DFT results

We ran r²SCAN on La3Pt4Ge4 (Imm2) and found that its formation energy is -1.0 eV/atom.
We ran r²SCAN on CaRu2B2 (I4/mmm) (no spin) and found that its formation energy is -0.4 eV/atom.
When ordered Cs0.25Rb0.25Li0.5Si (Imma, No. 74) is calculated with r²SCAN, the formation energy is -0.1 eV/atom.
When Tl2Ni3S4 (Fddd) is calculated with GGA-PBE, the formation energy is -0.4 eV/atom.
We ran r2SCAN+U+rVV10 on CrTiO3 (Ibca, No. 73) and found that its formation energy is -2.8 eV/atom.
We ran r²SCAN on Cs3Al2TaO7 (P63/mmc) and found that its formation energy is -2.7 eV/atom.
We ran r²SCAN on Er2TiIr2Si3 (Cmcm, No. 63) and found that its formation energy is -0.7 eV/atom.
When Zr2Ir2Sn (Immm, No. 71) is calculated with r²SCAN, the formation energy is -0.8 eV/atom.
When Lu5Ir3 (P63/mcm) is calculated with GGA-PBE, the formation energy is -0.8 eV/atom.
We ran HSE on Na2CdSe2 (I-42d) and found that its formation energy is -1.0 eV/atom.
We ran GGA-PBEsol on Sr2MnWO6 (P2_1/c, No. 14) and found that its formation energy is -2.5 eV/atom.
We ran r²SCAN on LiGaS2 (I-42d, No. 122) and found that its formation energy is -1.2 eV/atom.
When Cs4HfSe4 (P-42_1c, No. 114) is calculated with GGA-PBE, the formation energy is -1.3 eV/atom.
When P2O5 (R-3m, No. 166) is calculated with r2SCAN+rVV10, the formation energy is -2.1 eV/atom. In the lab, P4O10 (H (hexagonal), R3c) shows a formation enthalpy of -3009.9 kJ/mol.
We ran r²SCAN on LiNi2H3 (P3_112, No. 151) and found that its formation energy is -0.2 eV/atom.
We ran GGA-PBE on BeCdP2Se (P2_1/c, No. 14) and found that its formation energy is -0.3 eV/atom.
We ran r2SCAN+U on NaRuWO6 (P2_1, No. 4) and found that its formation energy is -1.8 eV/atom.
When DyRh2Si (Cmcm) is calculated with GGA-PBE, the formation energy is -1.0 eV/atom.
We ran r²SCAN on LuRh3Tl2 (P-3m1, No. 164) and found that its formation energy is -0.4 eV/atom.
When LiAlC (Pnma) is calculated with r2SCAN+rVV10, the formation energy is -0.2 eV/atom.
We ran r²SCAN on MnFeAlO4 (Imma, No. 74) and found that its formation energy is -2.3 eV/atom.
When Pt2ZnAl (I4/mmm, No. 139) is calculated with r²SCAN, the formation energy is -0.8 eV/atom.
When Sb2Te3 (Pmm2, No. 25) is calculated with r2SCAN+D4, the formation energy is 0.0 eV/atom. In experiments on Sb2Te3 (rhombohedral, R-3m), the formation enthalpy is -56.5 kJ/mol (298 K).
When RuIrSi2 (P21) is calculated with r²SCAN, the formation energy is -0.6 eV/atom.
When KNaCuAs (Pmma, No. 51) is calculated with GGA-PBEsol, the formation energy is -0.3 eV/atom.
We ran GGA-PBE on MgTiPd2 (Fm-3m) and found that its formation energy is -0.6 eV/atom.
When Ba2ZnBr4F2 (Pm, No. 6) is calculated with r²SCAN, the formation energy is -2.6 eV/atom.
We ran r²SCAN on Hf8Pd11 (C2/m) and found that its formation energy is -0.7 eV/atom.
When EuYbPCl (P-3m1, No. 164) is calculated with r²SCAN, the formation energy is -1.9 eV/atom.
We ran r²SCAN on BaZnS2 (P3_121, No. 152) and found that its formation energy is -1.7 eV/atom.
We ran r²SCAN on CoRuP (F-43m, No. 216) and found that its formation energy is -0.4 eV/atom.
We ran r2SCAN+U on K2Mn5O10 (C2/m) and found that its formation energy is -2.0 eV/atom.